Computed values

r2SCAN on HSE06 geometries run on wurtzite aluminum nitride, Mg on the Al site next to Sc on the Al site, charge 0, spin 1/2, about Cs symmetry, nucleus: Al with 4 N at 1.87 to 1.90 Å, 1.9 Å from the atom with the most spin finished: quadrupole coupling constant C_Q(²⁷Al) = 5.01 MHz, spin density integrated over the atom's Voronoi cell = -0.006 electrons
DD-PBE0 on HSE06 geometries run on corundum (alumina), N on the O site next to Si on the Al site, charge +1, spin 1/2, about C1 symmetry, nucleus: Al with 5 O at 1.82 to 1.99 Å and 1 N at 2.16 Å, 2.16 Å from the atom with the most spin finished: quadrupole coupling constant C_Q(²⁷Al) = 4.04 MHz, spin density integrated over the atom's Voronoi cell = 0.015 electrons